DFT results

crystal & method & remark & result \\
\hline
TiN on CdS(000-1) & r2SCAN with HSE06 band edges & this method failed a lab check: a barrier's change between two contacts on one III–V crystal; this method failed a lab check: a barrier's change between two nitrides or other such compounds on Si or Ge & φBn 0.28 eV; φBp 1.89 eV \\
Ti₂AlC deposited on Si (111) & r2SCAN with HSE06 band edges & this method failed its lab check & φBn 0.09 eV; φBp 1.03 eV \\
Pm3̄n Nb₃Sn (100)/Fm3̄m BaSe (100) stack & r2SCAN+rVV10 with HSE06 band edges & this method failed a lab check: a barrier's change between two metals on one substrate & φBn 0.38 eV; φBp 2.29 eV \\
P6₃/mcm Hf₅Si₃ (101̄0)/P4₁2₁2 MgAs₄ (100) stack & r2SCAN+rVV10 with HSE06 band edges & this method failed a lab check: a barrier's change between two metals on one substrate & φBn 1.03 eV; φBp 0.37 eV \\
Pnma SrNbO₃ (100)/P2/c YTaO₄ (001) stack & r2SCAN+rVV10 with HSE06 band edges & this method failed a lab check: a barrier's change between two metals on one substrate & φBn 0.69 eV; φBp 4.94 eV \\
YIr deposited on Si (111) & r2SCAN with HSE06 band edges & this method failed its lab check & φBn 0.30 eV; φBp 0.82 eV \\
TiAl₂ deposited on CdZnTe₂ (001) & r2SCAN with HSE06 band edges & this method failed its lab check & φBn 0.68 eV; φBp 0.80 eV \\
polar orthorhombic hafnia-structured HfO₂ (100) with a Tl (0001) overlayer & r2SCAN+rVV10 with HSE06 band edges & - & φBn 1.46 eV \\
Pm3̄m LaB₆ (111)/R3̄ CaPdF₆ (011̄2) stack & r2SCAN+rVV10 with HSE06 band edges & this method failed a lab check: a barrier's change between two metals on one substrate & φBn 0.81 eV; φBp 3.62 eV \\
α-FeSi₂ deposited on Si (001), with Ba segregation & r2SCAN with HSE06 band edges & this method failed its lab check & φBn 0.47 eV; φBp 0.65 eV \\
RhSi deposited on SiGe (110) & r2SCAN with HSE06 band edges & - & φBn 0.81 eV; φBp 0.22 eV \\
SrSi deposited on Si (001) & r2SCAN with HSE06 band edges & this method failed its lab check & φBn 0.39 eV; φBp 0.73 eV \\